DFT results

With HSE06, we obtain for a (010) slab of La1 O2 (space group C2/m) (6.1 Å film) a surface formation energy of 1.0 J/m2.
With r²SCAN, we obtain for the point defect Li_{Na} in I6 La1 Na1 Tl2 (space group R3) (1 in 4) a substitutional energy of 0.3 eV.
With r²SCAN, we obtain for Sn5 Sr3 (space group Cmcm) a D(E) averaged from about 0.4 eV below to about 0.4 eV above EF of 0.383 states/eV per atom.
With PET-OMat-S (machine-learned potential), we obtain for the (110) surface of MgScNiCu (space group F-43m) (4.4 Å film) a surface formation energy of 1.1 J/m2.
Calculations on Ru substituting for Ta in Ta2N (space group P-31m) (1 in 18) with TM yield a D(E) averaged from about 0.4 eV below to about 0.4 eV above EF of 0.422 states/eV per atom.
Calculations on a (010) slab of Hg1 S2 Te3 Zn4 (space group Cm) (6.2 Å film) with r²SCAN+SOC (remark: doubtful: it includes the strain energy of another functional's geometry) yield a surface formation energy of 0.3 J/m2.
Calculations on ordered In0.5Ga0.5Sb (space group Pmc2_1) with PET-MAD-S 1.6 (machine-learned potential) yield a volume per atom of 32 Å³/atom.
With PBEsol, we obtain for the (001) surface of BaAg4As2 (space group P42/mnm) (10.7 Å film) a surface formation energy of 0.8 J/m2.